Calculated properties

Crystal, Symmetry, Theory, Mass per unit volume [g/cm^3], avg. NN distance rNN [Å], Unit-cell edge length a [Å], c-axis length [Å], avg. NN distance at the Se site (4 neighbors) [Å]
Cd4MgSe5, #119, DFT-r2SCAN, 5.096, 2.632, 4.316, 30.40, 2.640